Calculated properties

Crystal, System, Functional, Remark, Result
"HfN/o-Hf₀.₅Zr₀.₅O₂/HfN stack in short circuit ((001)-oriented Pca2_1 film, Hf-terminated (111) electrodes)", "thickness: 8 cation planes, alloy: ordered, electrodes: HfN (B1) strained to the film, model: abrupt single-domain, P reference: cubic fluorite", PBEsol on r2SCAN+rVV10 geometries, the same calculation in HSE06 missed its lab check; the electrode is strained by up to 5.3%; the film became distorted at an interface, electron injection barrier at the electrode to which the polarization points 0.32 eV
"TiN/o-HfO₂/TiN stack in short circuit ((001)-oriented Pca2_1 film, Ti-terminated (111) electrodes)", "8 cation planes thick, rock-salt TiN strained to fit the film, abrupt single-domain model, polarization counted from cubic fluorite, with 1 O added for each outermost cation at its top interface, polarized toward the top interface", PBEsol on r2SCAN+rVV10 geometries, the same calculation in HSE06 missed its lab check, EC − EF at the interface that the polarisation points away from 0.93 eV; electron injection barrier at the electrode to which the polarization points 0.74 eV; Φp (P pointing away from the interface) 3.45 eV; hole Schottky barrier height with polarization pointing toward the interface 3.64 eV
short-circuited Pt(111)/wurtzite Al₀.₆₇Sc₀.₃₃N(0001)/Pt(111) capacitor, "thickness 8 cation planes, zigzag-ordered alloy, fcc Pt electrode strained to the film, abrupt single-domain model, top-interface electrode layer adjacent to the film made entirely of W, polarization oriented away from the top interface", PBEsol with a finer k-mesh on r2SCAN+rVV10 geometries, the same calculation in HSE06 missed its lab check, EC − EF at the interface that the polarisation points away from 0.50 eV; electron injection barrier at the electrode to which the polarization points 1.95 eV; Φp (P pointing away from the interface) 2.43 eV; hole Schottky barrier height with polarization pointing toward the interface 0.98 eV
a shorted capacitor of wurtzite Al0.86Sc0.14N (0001) between Rh(111) electrodes, "8 cation planes thick, ordered alloy with zigzag chains of the rarer cation, fcc Rh strained to fit the film, abrupt single-domain model", LDA on r2SCAN+rVV10 geometries, the same calculation in HSE06 missed its lab check, EC − EF at the interface that the polarisation points away from 1.87 eV; electron injection barrier at the electrode to which the polarization points 1.96 eV; Φp (P pointing away from the interface) 1.45 eV; hole Schottky barrier height with polarization pointing toward the interface 1.36 eV
short-circuited capacitor of tetragonal P4mm KNbO₃(001) with Co-terminated CoAl(001) electrodes, "16 cation planes thick, ending in NbO2 below and KO above, CsCl-type CoAl strained to fit the film, abrupt single-domain model, polarized toward the top interface, reached by spontaneous reversal from the opposite polarity", PBEsol on r2SCAN+rVV10 geometries, "the same calculation in HSE06 missed its lab check; sensitive to the k-mesh; carriers spilled into the film in r2SCAN+rVV10, so barriers and fields reflect a pinned band edge, not the interface", EC − EF at the interface that the polarisation points away from 0.26 eV; electron injection barrier at the electrode to which the polarization points -0.23 eV; Φp (P pointing away from the interface) 1.29 eV; hole Schottky barrier height with polarization pointing toward the interface 1.77 eV
MFM capacitor of o-phase (Pca21) Hf₀.₅Zr₀.₅O₂ (001) with its ZrN(001) top and bottom electrodes shorted, "thickness: 8 cation planes, alloy: ordered, electrodes: ZrN (B1) strained to the film, model: abrupt single-domain, P reference: cubic fluorite", RPBE on r2SCAN+rVV10 geometries, the same calculation in HSE06 missed its lab check, EC − EF at the interface that the polarisation points away from 1.07 eV; electron injection barrier at the electrode to which the polarization points 1.04 eV; Φp (P pointing away from the interface) 3.08 eV; hole Schottky barrier height with polarization pointing toward the interface 3.11 eV
short-circuited Rh(111)/wurtzite Al₀.₈₆B₀.₁₄N(0001)/Rh(111) capacitor, "film: 8 cation layers, single domain, alloy ordering: zigzag minority-cation chains, electrodes: FCC Rh strained to film, interfaces: abrupt", PBEsol on r2SCAN+rVV10 geometries, the same calculation in HSE06 missed its lab check, EC − EF at the interface that the polarisation points away from 3.19 eV; electron injection barrier at the electrode to which the polarization points 2.39 eV; Φp (P pointing away from the interface) 1.18 eV; hole Schottky barrier height with polarization pointing toward the interface 1.98 eV
a shorted capacitor of monoclinic (P21/c) ZrO2 (001) between Rh(110) electrodes, "8 cation planes thick, clamped to the polar phase's lattice, twofold axis a along the polar phase's long axis, fcc Rh strained to fit the film, abrupt single-domain model", PBEsol with a finer k-mesh on r2SCAN+rVV10 geometries, the same calculation in HSE06 missed its lab check, "n-type Schottky barrier height ΦBn (mean of the two interfaces) 1.15 eV; (Φp,top + Φp,bottom)/2 2.50 eV"
wurtzite-phase Al₀.₆₇Sc₀.₃₃N (0001) layer between two grounded Ti-terminated TiN (111) contacts, "8 cation planes thick, ordered alloy with zigzag chains of the rarer cation, rock-salt TiN strained to fit the film, abrupt single-domain model, with Sc in place of all the outermost cations at its top interface, polarized toward the top interface", PBEsol with a finer k-mesh on r2SCAN+rVV10 geometries, the same calculation in HSE06 missed its lab check; the electrode is strained by up to 5.6%, EC − EF at the interface that the polarisation points away from 0.38 eV; electron injection barrier at the electrode to which the polarization points 1.18 eV; Φp (P pointing away from the interface) 2.43 eV; hole Schottky barrier height with polarization pointing toward the interface 1.64 eV
(001)-oriented polar orthorhombic ZrO₂ (space group Pca2_1) between short-circuited (110)-oriented niobium electrodes, "abrupt single-domain model, 8 cation planes across the film, bcc Nb lattice-matched to the film by strain, cubic fluorite as the polarization reference", PBEsol with a finer k-mesh on r2SCAN+rVV10 geometries, the same calculation in HSE06 missed its lab check, electron injection barrier at the electrode to which the polarization points 0.63 eV
"TiN/o-Hf₀.₅Zr₀.₅O₂/TiN stack in short circuit ((001)-oriented Pca2_1 film, Ti-terminated (111) electrodes)", "single-domain ordered alloy with 8 cation layers, abrupt contacts to rock-salt TiN strained to the film's lattice, zero of polarization at cubic fluorite, polarized away from the top contact, where 1/2 O is added per outermost cation", HSE06 band edges on the r2SCAN+rVV10 line-up, this method missed its lab check; the film became distorted at an interface, electron injection barrier at the electrode to which the polarization points 0.81 eV
a shorted capacitor of polar (Pca21) HfO2 (001) between W(110) electrodes, "8 cation planes thick, bcc W strained to fit the film, abrupt single-domain model, polarization counted from cubic fluorite, with 1/2 O removed and 1/2 N added for each outermost cation at its top interface, polarized away from the top interface", HSE06 band edges on the r2SCAN+rVV10 line-up, this method missed its lab check, EC − EF at the interface that the polarisation points away from 2.22 eV; electron injection barrier at the electrode to which the polarization points 2.78 eV; Φp (P pointing away from the interface) 3.94 eV; hole Schottky barrier height with polarization pointing toward the interface 3.39 eV
a shorted capacitor of wurtzite Al0.67Sc0.33N (0001) on Pt(111) and under W-ended WN(0001), "8 cation planes thick, ordered alloy with zigzag chains of the rarer cation, fcc Pt and NiAs-type WN strained to fit the film, abrupt single-domain model, polarized away from the top interface", HSE06 band edges on the r2SCAN+rVV10 line-up, this method missed its lab check, EC − EF at the interface that the polarisation points away from 1.09 eV; electron injection barrier at the electrode to which the polarization points 2.58 eV; Φp (P pointing away from the interface) 3.23 eV; hole Schottky barrier height with polarization pointing toward the interface 1.74 eV
(001)-oriented polar orthorhombic Hf₀.₅Zr₀.₅O₂ (space group Pca2_1) between short-circuited (0001)-oriented rhenium electrodes, "abrupt monodomain MFM stack, ordered alloy of 8 cation layers, hcp Re strained to the ferroelectric's lattice, P with respect to cubic fluorite", PBEsol with a finer k-mesh on r2SCAN+rVV10 geometries, the same calculation in HSE06 missed its lab check; the electrode is strained by up to 5.5%, electron injection barrier at the electrode to which the polarization points 2.17 eV; hole Schottky barrier height with polarization pointing toward the interface 1.90 eV
shorted capacitor of wurtzite Al0.67Sc0.33N (0001) on Mo(110) and under Ru(0001), "8 cation planes thick, ordered alloy with zigzag chains of the rarer cation, bcc Mo and hcp Ru strained to fit the film, abrupt single-domain model, polarized away from the top interface", LDA on r2SCAN+rVV10 geometries, the same calculation in HSE06 missed its lab check, EC − EF at the interface that the polarisation points away from 1.23 eV; electron injection barrier at the electrode to which the polarization points 1.04 eV; Φp (P pointing away from the interface) 1.49 eV; hole Schottky barrier height with polarization pointing toward the interface 1.68 eV
short-circuited Mo(110)/wurtzite Al₀.₆₇Sc₀.₃₃N(0001)/Mo(110) capacitor, "8 cation planes thick, ordered alloy with zigzag chains of the rarer cation, bcc Mo strained to fit the film, single domain, with 1/3 O added for each outermost cation at its top interface, polarized away from the top interface", PBEsol with a finer k-mesh on r2SCAN+rVV10 geometries, the same calculation in HSE06 missed its lab check; an interface reacted, EC − EF at the interface that the polarisation points away from 1.12 eV; electron injection barrier at the electrode to which the polarization points 1.14 eV; Φp (P pointing away from the interface) 1.70 eV; hole Schottky barrier height with polarization pointing toward the interface 1.69 eV
zero-bias (short-circuit) capacitor with Rh(110) contacts on both sides of a P21/c Hf₀.₅Zr₀.₅O₂(001) layer, "8 cation planes thick, ordered alloy, clamped to the polar phase's lattice, twofold axis a along the polar phase's long axis, fcc Rh strained to fit the film, abrupt single-domain model", RPBE on r2SCAN+rVV10 geometries, the same calculation in HSE06 missed its lab check, "n-type Schottky barrier height ΦBn (mean of the two interfaces) 1.31 eV; (Φp,top + Φp,bottom)/2 2.60 eV"
tetragonal (P4mm) PbZr₀.₅Ti₀.₅O₃(001) sandwiched between short-circuited V(001) electrodes, "16 cation planes thick, ending in (Zr,Ti)O2 below and PbO above, ordered alloy, bcc V strained to fit the film, single domain, polarized toward the top interface", PBEsol on r2SCAN+rVV10 geometries, "the same calculation in HSE06 missed its lab check; the electrode is strained by up to 5.3%; a band edge is near the Fermi level in r2SCAN+rVV10, so carriers may spill into the film", EC − EF at the interface that the polarisation points away from 0.05 eV; electron injection barrier at the electrode to which the polarization points 0.49 eV; Φp (P pointing away from the interface) 2.34 eV; hole Schottky barrier height with polarization pointing toward the interface 1.90 eV
(111)-oriented polar orthorhombic Hf₀.₅Zr₀.₅O₂ (space group Pca2_1) between short-circuited (0001)-oriented ruthenium electrodes, "6-cation-plane ordered-alloy film, hcp Ru electrodes strained to the film's in-plane lattice, abrupt monodomain model, P referenced to cubic fluorite, top electrode's interfacial plane replaced by Al, polarization directed away from the top interface", HSE06 band edges on the r2SCAN+rVV10 line-up, this method missed its lab check, EC − EF at the interface that the polarisation points away from 1.61 eV; electron injection barrier at the electrode to which the polarization points 2.45 eV; Φp (P pointing away from the interface) 4.14 eV; hole Schottky barrier height with polarization pointing toward the interface 3.30 eV
a shorted capacitor of polar (Pca21) Hf0.5Zr0.5O2 (111) between Pt(111) electrodes, "6 cation planes thick, ordered alloy, fcc Pt strained to fit the film, abrupt single-domain model, polarization counted from cubic fluorite, with 1/2 O added for each outermost cation at its top interface, polarized toward the top interface", r2SCAN+rVV10, the same calculation in HSE06 missed its lab check; an electrode reconstructed; the film became distorted at an interface, EC − EF at the interface that the polarisation points away from 2.65 eV; electron injection barrier at the electrode to which the polarization points 3.59 eV; Φp (P pointing away from the interface) 1.98 eV; hole Schottky barrier height with polarization pointing toward the interface 1.05 eV
ferroelectric orthorhombic (Pca2_1) Hf₀.₅Zr₀.₅O₂(001) sandwiched between short-circuited Nb(001) electrodes, "single-domain ordered-alloy slab with 8 cation planes, bcc niobium strained to fit it, atomically abrupt interfaces, polarization measured from the cubic fluorite structure", r2SCAN+rVV10, the same calculation in HSE06 missed its lab check, EC − EF at the interface that the polarisation points away from 1.39 eV; electron injection barrier at the electrode to which the polarization points 1.06 eV; Φp (P pointing away from the interface) 3.22 eV; hole Schottky barrier height with polarization pointing toward the interface 3.54 eV
a shorted capacitor of wurtzite AlN (0001) between Pd(001) electrodes, "8 cation planes thick, fcc Pd strained to fit the film, abrupt single-domain model", spin-polarized r2SCAN+rVV10 on geometries relaxed without spin, the same calculation in HSE06 missed its lab check, EC − EF at the interface that the polarisation points away from 3.62 eV; electron injection barrier at the electrode to which the polarization points 3.15 eV; Φp (P pointing away from the interface) 1.29 eV; hole Schottky barrier height with polarization pointing toward the interface 1.76 eV
a shorted capacitor of wurtzite AlN (0001) between Ru(0001) electrodes, "8 cation planes thick, hcp Ru strained to fit the film, abrupt single-domain model, with 1/3 H added for each outermost cation at its top interface, polarized toward the top interface", PBEsol with a finer k-mesh on r2SCAN+rVV10 geometries, the same calculation in HSE06 missed its lab check, EC − EF at the interface that the polarisation points away from 2.50 eV; electron injection barrier at the electrode to which the polarization points 2.61 eV; Φp (P pointing away from the interface) 1.72 eV; hole Schottky barrier height with polarization pointing toward the interface 1.61 eV
(001)-oriented polar orthorhombic Hf₀.₅Zr₀.₅O₂ (space group Pca2_1) between short-circuited (110)-oriented molybdenum electrodes, "8 cation planes thick, ordered alloy, bcc Mo strained to fit the film, abrupt single-domain model, polarization counted from cubic fluorite, with Sr in place of all the outermost cations and 1 O removed for each outermost cation at its top interface, polarized away from the top interface", PBEsol on r2SCAN+rVV10 geometries, the same calculation in HSE06 missed its lab check, EC − EF at the interface that the polarisation points away from 1.97 eV; electron injection barrier at the electrode to which the polarization points 1.28 eV; Φp (P pointing away from the interface) 2.07 eV; hole Schottky barrier height with polarization pointing toward the interface 2.77 eV